Simulation summary

1. Al (Cmcm): r2SCAN density of states within about 0.2 eV of the Fermi level 0.369 states/eV per atom, mean Fermi velocity 13.28 10⁵ m/s